crystal & symmetry & functional & wavenumber of the lowest-lying optical phonon at the Brillouin zone centre (negative if imaginary) [cm⁻¹] \\
\hline
Al$_2$PtIrMg$_4$ & P$\bar{6}$m2 & DFT-PBEsol & 74.74 \\